## RhAgTe4 [P2/m]
SevenNet-0 (machine-learned potential) results
average volume per atom: 27.1 Å3/atom